First-principles data

compound & space group & method & remark & result \\
\hline
Sc5Pt26Te10 & I-4 & r²SCAN & - & elongation of the equilibrium shape 1; flatness of the equilibrium shape 5.32; share of the equilibrium shape on its main form of face 75 %; mean surface energy of the equilibrium shape 0.46 J/m²; formation energy of a 5 nm particle -0.605 eV per atom; sphericity of the equilibrium shape 0.59 \\
Ba2B2O5 & Pbcn & r²SCAN & - & elongation of the equilibrium shape 1.01; flatness of the equilibrium shape 1.05; share of the equilibrium shape on its main form of face 26 %; mean surface energy of the equilibrium shape 0.67 J/m²; formation energy of a 5 nm particle -2.881 eV per atom; sphericity of the equilibrium shape 0.93 \\
CsY3Zr5N9 & P63mc & r2SCAN+rVV10 & - & elongation of the equilibrium shape 1; share of the equilibrium shape on its main form of face 79 %; mean surface energy of the equilibrium shape 0.78 J/m² \\
strontium ruthenium oxide (Sr₂Ru₃O₈) & C2/m & r²SCAN & - & elongation of the equilibrium shape 1.07; flatness of the equilibrium shape 1.14; share of the equilibrium shape on its main form of face 36 %; mean surface energy of the equilibrium shape 0.95 J/m²; formation energy of a 5 nm particle -1.707 eV per atom; sphericity of the equilibrium shape 0.91 \\
Pd-Ag compound PdAg₁₅ & P6̄m2 & r2SCAN+rVV10 & - & elongation of the equilibrium shape 1; flatness of the equilibrium shape 1; share of the equilibrium shape on its main form of face 39 %; mean surface energy of the equilibrium shape 1.27 J/m²; formation energy of a 5 nm particle 0.155 eV per atom; sphericity of the equilibrium shape 0.95 \\
lanthanum lutetium oxide (LaLuO₂) & R3̄m & r²SCAN & - & elongation of the equilibrium shape 1; flatness of the equilibrium shape 1; mean surface energy of the equilibrium shape 1.10 J/m²; formation energy of a 5 nm particle -2.985 eV per atom; sphericity of the equilibrium shape 0.91 \\
La-Eu compound LaEu₂ & R3̄m & r2SCAN+rVV10 & - & elongation of the equilibrium shape 1; flatness of the equilibrium shape 1.08; share of the equilibrium shape on its main form of face 28 %; mean surface energy of the equilibrium shape 0.72 J/m²; formation energy of a 5 nm particle 0.220 eV per atom; sphericity of the equilibrium shape 0.96 \\
rhombohedral GeSe & - & r2SCAN+rVV10 & - & elongation of the equilibrium shape 1 \\
Mg₄CsB₃N₆ & Immm & r²SCAN & with most of the surface rearranged & elongation of the equilibrium shape 1.38; flatness of the equilibrium shape 1.57; share of the equilibrium shape on its main form of face 89 %; mean surface energy of the equilibrium shape 0.48 J/m²; formation energy of a 5 nm particle -0.916 eV per atom; sphericity of the equilibrium shape 0.81 \\
thallium chromium selenide (Tl₃CrSe₃) & P2₁/m & r2SCAN+rVV10 & - & elongation of the equilibrium shape 1.54; flatness of the equilibrium shape 1.11; share of the equilibrium shape on its main form of face 35 %; mean surface energy of the equilibrium shape 0.33 J/m²; formation energy of a 5 nm particle -0.500 eV per atom; sphericity of the equilibrium shape 0.87 \\
Cd4Ti8N7 & P4mm & r²SCAN & - & elongation of the equilibrium shape 1; flatness of the equilibrium shape 4.36; share of the equilibrium shape on its main form of face 69 %; mean surface energy of the equilibrium shape 0.58 J/m² \\
Ir₈Sr₃NaKSi₈ & I4mm & r2SCAN+rVV10 & - & elongation of the equilibrium shape 1; flatness of the equilibrium shape 5.89; share of the equilibrium shape on its main form of face 76 %; mean surface energy of the equilibrium shape 0.57 J/m²; formation energy of a 5 nm particle -0.635 eV per atom; sphericity of the equilibrium shape 0.57 \\
Th₅La₂NaCsSb₈ & P3̄m1 & r2SCAN+rVV10 & - & elongation of the equilibrium shape 1; flatness of the equilibrium shape 7.48; share of the equilibrium shape on its main form of face 81 %; mean surface energy of the equilibrium shape 0.31 J/m²; formation energy of a 5 nm particle -0.937 eV per atom; sphericity of the equilibrium shape 0.51 \\
Y3Sb5O12 & P4mm & r²SCAN & - & elongation of the equilibrium shape 1; flatness of the equilibrium shape 4.45; share of the equilibrium shape on its main form of face 59 %; mean surface energy of the equilibrium shape 0.27 J/m²; formation energy of a 5 nm particle -2.237 eV per atom \\
Ca2NiAlO5 & Ima2 & r²SCAN & - & elongation of the equilibrium shape 1.1; flatness of the equilibrium shape 1.06; share of the equilibrium shape on its main form of face 25 %; mean surface energy of the equilibrium shape 1.39 J/m²; formation energy of a 5 nm particle -2.547 eV per atom; sphericity of the equilibrium shape 0.96 \\
Y₂TiAs₄F₃₀ & C2/m & r²SCAN & - & elongation of the equilibrium shape 2.04; share of the equilibrium shape on its main form of face 76 % \\
lanthanum niobium oxide (LaNb₈O₁₄) & Pbam & r²SCAN & - & elongation of the equilibrium shape 1.01; flatness of the equilibrium shape 1.07; share of the equilibrium shape on its main form of face 34 %; mean surface energy of the equilibrium shape 1.51 J/m²; formation energy of a 5 nm particle -2.634 eV per atom; sphericity of the equilibrium shape 0.94 \\
barium indium oxide (Ba₆In₂O) & C2/m & r2SCAN+rVV10 & - & elongation of the equilibrium shape 1.01; flatness of the equilibrium shape 1.09; share of the equilibrium shape on its main form of face 33 %; mean surface energy of the equilibrium shape 0.50 J/m²; formation energy of a 5 nm particle -0.777 eV per atom; sphericity of the equilibrium shape 0.93 \\
Ac2CuO4 & P4/nmm & r²SCAN & - & elongation of the equilibrium shape 1.02; flatness of the equilibrium shape 1; share of the equilibrium shape on its main form of face 48 %; mean surface energy of the equilibrium shape 0.90 J/m²; formation energy of a 5 nm particle -2.696 eV per atom; sphericity of the equilibrium shape 0.93 \\
scandium germanide (Sc₁₁Ge₁₀) & I4/mmm & r²SCAN & - & elongation of the equilibrium shape 1; flatness of the equilibrium shape 1.12; share of the equilibrium shape on its main form of face 23 %; mean surface energy of the equilibrium shape 1.26 J/m²; formation energy of a 5 nm particle -0.704 eV per atom; sphericity of the equilibrium shape 0.98 \\
rubidium niobium oxide (RbNb₄O₁₀) & P2₁/c & r²SCAN & - & elongation of the equilibrium shape 1.08; flatness of the equilibrium shape 3.85; share of the equilibrium shape on its main form of face 63 %; mean surface energy of the equilibrium shape 0.35 J/m²; formation energy of a 5 nm particle -2.744 eV per atom; sphericity of the equilibrium shape 0.67 \\
bismuth zirconium oxide (BiZr₂O₂) & I4/mmm & r²SCAN & - & elongation of the equilibrium shape 1; flatness of the equilibrium shape 1.33; share of the equilibrium shape on its main form of face 42 %; mean surface energy of the equilibrium shape 1.00 J/m²; formation energy of a 5 nm particle -2.239 eV per atom; sphericity of the equilibrium shape 0.94 \\
lutetium neptunium sulfide (LuNpS₂) & R3̄m & r²SCAN & - & elongation of the equilibrium shape 1.04; flatness of the equilibrium shape 1; share of the equilibrium shape on its main form of face 99 %; mean surface energy of the equilibrium shape 0.71 J/m²; formation energy of a 5 nm particle -1.946 eV per atom; sphericity of the equilibrium shape 0.81 \\
calcium cobalt silicide (CaCo₇Si₃) & I4/mmm & r²SCAN & - & elongation of the equilibrium shape 1; flatness of the equilibrium shape 1.48; share of the equilibrium shape on its main form of face 26 %; mean surface energy of the equilibrium shape 1.81 J/m²; formation energy of a 5 nm particle -0.136 eV per atom; sphericity of the equilibrium shape 0.93 \\
UB6O12 & R-3 & r²SCAN & - & elongation of the equilibrium shape 1; share of the equilibrium shape on its main form of face 92 % \\
Hf10Ta2Be4HgSi8Te4 & P2/m & r2SCAN+rVV10 & - & elongation of the equilibrium shape 1.02; flatness of the equilibrium shape 8.24; share of the equilibrium shape on its main form of face 81 %; mean surface energy of the equilibrium shape 0.43 J/m²; sphericity of the equilibrium shape 0.48 \\
strontium antimonide (Sr₂Sb) & I4/mmm & r2SCAN+rVV10 & - & elongation of the equilibrium shape 1.09; flatness of the equilibrium shape 1; share of the equilibrium shape on its main form of face 28 %; mean surface energy of the equilibrium shape 0.59 J/m²; formation energy of a 5 nm particle -0.882 eV per atom; sphericity of the equilibrium shape 0.93 \\
Ti4Zn2O & Fd-3m & r²SCAN & - & elongation of the equilibrium shape 1; flatness of the equilibrium shape 1; mean surface energy of the equilibrium shape 1.93 J/m²; formation energy of a 5 nm particle -0.766 eV per atom; sphericity of the equilibrium shape 0.98 \\
Nb₁₆Sr₆NaCsO₃₂ & Pm & r²SCAN & with most of the surface rearranged & elongation of the equilibrium shape 1.03; flatness of the equilibrium shape 2.62; share of the equilibrium shape on its main form of face 58 %; mean surface energy of the equilibrium shape 0.91 J/m²; formation energy of a 5 nm particle -2.674 eV per atom; sphericity of the equilibrium shape 0.75 \\
GaTi₄ZrHfCsSi₉Te₂ & Pm & r2SCAN+rVV10 & - & elongation of the equilibrium shape 1.05; flatness of the equilibrium shape 4.95; share of the equilibrium shape on its main form of face 72 %; mean surface energy of the equilibrium shape 0.60 J/m²; formation energy of a 5 nm particle -0.560 eV per atom; sphericity of the equilibrium shape 0.61 \\
LaHgBi2 & P4/mmm & r2SCAN+rVV10 & - & elongation of the equilibrium shape 1; flatness of the equilibrium shape 1; share of the equilibrium shape on its main form of face 27 %; mean surface energy of the equilibrium shape 0.71 J/m²; formation energy of a 5 nm particle -0.487 eV per atom; sphericity of the equilibrium shape 0.97 \\
Sr₂PtO₂H₂S₂ & P2₁/c & r²SCAN & - & elongation of the equilibrium shape 1.23 \\